Q: What does transition-state theory on r2SCAN+rVV10 give for the reaction SiH2Cl* → SiHCl* + H* (decomposition of an adsorbed fragment; the group's H moves to a surface Si atom that is two bonds from its site, and its Si atom bonds to a surface Si atom that is two bonds from its site) at the two atoms of one dimer (Si-SiH2Cl and Si-Cl) on otherwise clean Si(001)-2x1 strained in plane by −3.0% (2.22 nm² supercell) (remark: this method missed its lab check on barriers; a state with two lone dangling bonds may have a lower, spin-polarized form; the saddle may be that of another motion)?
A: The log10 of the rate constant of crossing the barrier in s⁻¹ (400 °C) is 4.3, the log10 of the rate constant of crossing the barrier in s⁻¹ (600 °C) is 6.1, the log10 of the rate constant of crossing the barrier in s⁻¹ (800 °C) is 7.3 and the log10 of the rate constant of crossing the barrier in s⁻¹ (1000 °C) is 8.1.